First-principles data

Calculations on adsorbed CH₃CC on Mo(111) with optB88-vdW//rev-vdW-DF2 (remark: the same calculation in rev-vdW-DF2 missed its lab check) yield a formation energy (against CH4(g) and H2(g)) of 2.02 eV.

Calculations on Ru(EtCp) adsorbed on Al-terminated RuAl(100) with rev-vdW-DF2 (remark: this method missed its lab check) yield a formation energy (against Ru(s), CH4(g) and H2(g)) of 5.76 eV.